amorphous In-Ga-Zn oxide (In:Ga:Zn = 2:1:2), O atom (bonded to 2 In, 1 Ga and 1 Zn; 3.70 Å from the defect) at interstitial H (charge +1; as a hydroxyl; nearest metals Zn at 2.5 Å, In at 2.6 Å, In at 2.7 Å, Zn at 2.9 Å and In at 3.1 Å) by HSE06 on r2SCAN geometries (remark: such values missed their lab check; a learned potential made the glass) => quadrupole coupling C_Q of ¹⁷O -2.50 MHz